## Cd(H2PO4)2·2H2O [P2_1/c]
r2SCAN+rVV10 results
rms displacement along one axis at 0 K (Cd): 0.042 Å
rms displacement along one axis at 0 K (H): 0.130 Å
rms displacement along one axis at 0 K (P): 0.048 Å
rms displacement along one axis at 0 K (O): 0.069 Å